LDA run on alpha-quartz germanium oxide in P3221, #154 finished: maximum zone-centre vibrational frequency of the computational cell = 913.9 cm⁻¹
MACE-MPA-0 (machine-learned potential) run on Rb2Cu2Ti2PN3 in Fmm2 finished: maximum zone-centre vibrational frequency of the computational cell = 628.2 cm⁻¹
PBE+D3(BJ) run on zirconium(IV) chloride (ZrCl4) in P2/c, #13 finished: maximum zone-centre vibrational frequency of the computational cell = 395.9 cm⁻¹
MACE-MPA-0 (machine-learned potential) run on Ta3HfSe8 in Pmmm, #47 finished: maximum zone-centre vibrational frequency of the computational cell = 227.7 cm⁻¹
RPBE+D3 run on ordered InSb0.25As0.75 in P-43m, #215 (remark: doubtful) finished: maximum zone-centre vibrational frequency of the computational cell = 195.5 cm⁻¹
PET-OMat-S (machine-learned potential) run on Bi2LaFeO6 in R3 finished: maximum zone-centre vibrational frequency of the computational cell = 554.4 cm⁻¹, BiFeO3–BiLaO3 mixing energy (R3c endmembers as reference) = 53.89 meV per atom
r²SCAN run on potassium fluoride (KF) in Fm-3m, #225 finished: maximum zone-centre vibrational frequency of the computational cell = 211.3 cm⁻¹
SevenNet-0 (machine-learned potential) run on HgPdCs2ICl5 in I4mm, #107 finished: maximum zone-centre vibrational frequency of the computational cell = 284.7 cm⁻¹
MACE-MPA-0 (machine-learned potential) run on ordered Sr1.5Ca0.5PbTiO6 in P-4, #81 finished: maximum zone-centre vibrational frequency of the computational cell = 711.6 cm⁻¹
GGA-PBE run on ordered In0.25Al0.25Ga0.5Sb in Pmm2, #25 finished: maximum zone-centre vibrational frequency of the computational cell = 305.6 cm⁻¹, InGa3Sb4–InAl3Sb4 mixing energy (Pmm2 endmembers as reference) = 3.006 meV per atom
PET-OMAD-S (machine-learned potential) run on SnAgIn2Au in Amm2, #38 finished: maximum zone-centre vibrational frequency of the computational cell = 129.7 cm⁻¹
MACE-MPA-0+D3(BJ) (machine-learned potential) run on ordered PTa0.5Nb0.5O4 in Immm, #71 finished: maximum zone-centre vibrational frequency of the computational cell = 663.9 cm⁻¹